Simulation summary

According to BEEF-vdW, CoRh6Au (P4/mmm, tetragonal) (remark: not the ground state) has an electronic density of states near the Fermi level (within about 0.4 eV) of 1.506 states/eV per atom and a largest local spin magnetic moment μ_spin of 1.832 Bohr magnetons.
According to GAM, MoCo7 (Pmmm, orthorhombic) has a magnetic moment of 1.47 μB per atom.